DFT results

Compound	Case	Method	Remark	Core-level C 1s binding-energy shift (relative to C bonded to H and 2 C in gaseous C6H6, after adding the adsorbate-free surface's work function) [eV]
bare Mo(110)	C atom (bonded to H and 2 C, and to Mo of the surface; C-C 1.43 to 1.46 Å, C-surface Mo 2.21 Å; one of 3 alike) of intact adsorbed benzene, coverage 0.89 per nm²	PBEsol ΔSCF on r2SCAN+rVV10 geometries	not checked against measurements	-1.61